Calculated properties

WMoCr, (100) film, about 9 Å thick (on the ordered crystal's own axes), with Mn for the outermost Cr by DFT (PBEsol) → magnetization M 0.23 μB/atom
Ta5NbW6 in Immm, neutral W vacancy (next to 1 Nb and 7 Ta), 24-atom cell, from the pure elements by DFT (PBEsol) → defect formation energy 3.41 eV
orthorhombic ordered Mg0.5Hg0.5Se0.5Te0.5 in Pmm2, neutral vacant Mg site, 32-atom cell, chemical potentials of the pure elements by DFT-LDA (remark: doubtful: it includes the strain energy of another functional's geometry) → defect formation energy 3.86 eV
tetragonal InZn2Sc3 in P4/mmm, In-site Mg, with 25% magnesium by r2SCAN+D3(BJ) → mean density of states in a window of roughly ±0.4 eV centred on EF 0.686 states/eV per atom